Calculated properties

Calculations on B1 strontium monoxide with PBE0 yield an enthalpy of formation of -2.79 eV/atom. As measured, SrO (Fm-3m) has a formation enthalpy of -592 kJ/mol (NaCl type, 298 K).

With DFT (PBE), we obtain for Ag₂PdCl₄ (silver tetrachloropalladate(II)) (space group #64) an enthalpy of formation of -0.50 eV/atom.

With r2SCAN meta-GGA, we obtain for the Li-Ca-Mg-Bi compound Li₂CaMgBi₂ (space group #115) an enthalpy of formation of -0.68 eV/atom.

With r2SCAN meta-GGA, we obtain for CoFe₂SiN₄ (space group #121) an enthalpy of formation of -0.41 eV/atom.

With r2SCAN meta-GGA, we obtain for Ba4Nb5O11 (space group P4/mmm) an enthalpy of formation of -2.82 eV/atom.

Calculations on potassium lithium bromide (KLi₄Br₅) (space group #4) with r2SCAN meta-GGA yield an enthalpy of formation of -1.77 eV/atom.

Calculations on spinel Y₂CdS₄ (space group #227) with r2SCAN+rVV10 yield an enthalpy of formation of -1.95 eV/atom.

Calculations on scheelite cerium orthoniobate with DFT (PBE) yield an enthalpy of formation of -3.07 eV/atom.

Calculations on HoCoBS (space group #129) with DFT (PBE) yield an enthalpy of formation of -1.07 eV/atom.

With r2SCAN+rVV10, we obtain for CeBi3O4Br4 (space group Pmm2) an enthalpy of formation of -1.77 eV/atom.

With r2SCAN+rVV10, we obtain for Hg₂TeBr₆ (space group #1) an enthalpy of formation of -0.41 eV/atom.

With r2SCAN meta-GGA, we obtain for the Sr-Rh-Pb compound Sr₂Rh₃Pb₂ (space group #166) an enthalpy of formation of -0.06 eV/atom.

With r2SCAN meta-GGA, we obtain for the W-Ni-Os compound WNi₄Os₃ (space group #187) an enthalpy of formation of 0.11 eV/atom.

With r2SCAN+rVV10, we obtain for Ti₃W₂O₁₁Cl₂ (space group #2) an enthalpy of formation of -2.67 eV/atom.

Calculations on chromium iridium oxide (CrIrO₄) (space group #113) with r2SCAN meta-GGA yield an enthalpy of formation of -1.57 eV/atom.

With r2SCAN meta-GGA, we obtain for titanium palladium antimonide (Ti₆PdSb) (space group #200) an enthalpy of formation of -0.39 eV/atom.